DFT results

crystal  symmetry  theory  remark  result
UCo₃B₂  P6/mmm  PBE  -  mass per unit volume 11.25 g/cm³; E_hull (compound itself excluded from the hull) -38 meV/atom; cohesive energy (E_coh) 6.08 eV/atom; electronic density of states at the Fermi level N(EF) 0.99 per eV per atom
K3Sb2Cl9  P321  r2SCAN+rVV10  -  volume per atom 30.8 Å³/atom
Au4In7  P-43m  r²SCAN  -  mass per unit volume 9.58 g/cm³; E_hull (compound itself excluded from the hull) 82 meV/atom; cohesive energy (E_coh) 2.99 eV/atom; electronic density of states at the Fermi level N(EF) 0.38 per eV per atom
NaLi₂AlF₆  Iba2  PBE0  -  computed lowest direct bandgap 10.36 eV; mass per unit volume 2.65 g/cm³; E_hull (compound itself excluded from the hull) 14 meV/atom
Ti3Ta2N6  C2/m  PBEsol  -  net magnetic moment μ 0.00 Bohr magnetons per atom
Na₂BeB₂O₅  C2/c  PBEsol  -  computed lowest direct bandgap 4.87 eV
YAsS  P4/nmm  r²SCAN  -  mass per unit volume 5.25 g/cm³; E_hull (compound itself excluded from the hull) 18 meV/atom; cohesive energy (E_coh) 5.10 eV/atom; electronic density of states at the Fermi level N(EF) 0.07 per eV per atom
AcTh₂PS₄  I4/mcm  r2SCAN+rVV10  the crystal is unstable  S release energy relative to solid S 0.40 eV per S atom
VTcOsGe  F-43m  r²SCAN  -  bulk modulus 284 GPa
AgMn₂FeS₄  I4̄2m  HSE06  -  maximum on-site magnetic moment 4.28 μ_B; volume magnetization μ0M 0.34 T; energy change from FM to the most stable non-FM ordering -213 meV per magnetic atom
KYMn2O6  Cmmm  r²SCAN  -  maximum on-site magnetic moment 2.36 μ_B; volume magnetization μ0M 0.00 T; energy change from FM to the most stable non-FM ordering -83 meV per magnetic atom
Tl2PdSnSe4  I4/mcm  r²SCAN  -  mass per unit volume 7.04 g/cm³; E_hull (compound itself excluded from the hull) 10 meV/atom; cohesive energy (E_coh) 3.17 eV/atom
Zn₃SiAs₂Te₂  P4̄m2  HSE06  -  computed bandgap 0.75 eV
GdZnSi  P6₃/mmc  r²SCAN  -  maximum on-site magnetic moment 7.20 μ_B; volume magnetization μ0M 1.46 T; modulus of the electron spin polarization P(EF) 42 %; energy change from FM to the most stable non-FM ordering 20 meV per magnetic atom
Tl₂NiF₄  I4/mmm  r2SCAN+rVV10  -  net magnetic moment μ 0.00 Bohr magnetons per atom
La2FeReN5  P4/mmm  r²SCAN  -  net magnetic moment μ 0.24 Bohr magnetons per atom